First-principles data

Ti₃TaMo₈ (Immm), (001)-oriented surface, t_film = 9.5 Å
functional: EAM (force field)
surface energy σ: 2.55 J/m²

Ta2MoSi2 (P4/mbm), (100) surface, 13.1 Å film
functional: N12
remark: doubtful: it includes the strain energy of another functional's geometry
surface energy σ: 2.87 J/m²

TiW6 (R-3), (11-20) surface, 11.8 Å film
functional: optB88-vdW
remark: doubtful: it includes the strain energy of another functional's geometry
surface energy σ: 3.64 J/m²

Sc2S (P4/nmm), (110) surface, 10.2 Å film
functional: r2SCAN meta-GGA
surface energy σ: 0.90 J/m²